With r²SCAN+rVV10, we obtain for Sr2CaWO6 (P21/c) a shear modulus of 66 GPa and a Young's modulus of 170 GPa.
With r²SCAN+D4, we obtain for SbO₂(OH) (P1̄) a shear modulus of 29 GPa and a Young's modulus of 74 GPa.